DFT results

Q: What does rev-vdW-DF2 give for the reaction Ru(C6H6)(chd)* → Ru(cyclo[CCHCHCHCHCH])(chd)* + H* on Ru(0001) precovered with 7.5 O per nm² (1.59 nm² cell, chd: 1,3-cyclohexadiene) (remark: the barrier may be too high, as the path starts above the reactants' lowest state)?
A: The C-H separation at the saddle point for the dissociating bond is 1.60 Å, the magnitude of the TS imaginary frequency with the slab atoms held fixed is 765 cm-1, the Bader charge on the adsorbate in the transition state (net) is 0.09 e and the ZPE difference between transition state and initial state is -0.17 eV.

Task: estimate the rev-vdW-DF2 result for CH2CH2CH2C* → CHCH2CH2C* + H* on Ir(111).
Answer: C-H separation at the saddle point for the dissociating bond 1.54 Å, magnitude of the TS imaginary frequency with the slab atoms held fixed 763 cm-1, Bader charge on the adsorbate in the transition state (net) -0.33 e and ZPE difference between transition state and initial state -0.14 eV

Q: What does rev-vdW-DF2 give for the conversion of adsorbed CH2CO and adsorbed oxygen into adsorbed CHCO and adsorbed OH on Mo(110)?
A: The C-H separation at the saddle point for the dissociating bond is 1.50 Å, the transition-state H–O distance for the bond being formed is 1.28 Å, the magnitude of the TS imaginary frequency with the slab atoms held fixed is 1497 cm-1, the Bader charge on the adsorbate in the transition state (net) is -2.10 e and the ZPE difference between transition state and initial state is -0.18 eV.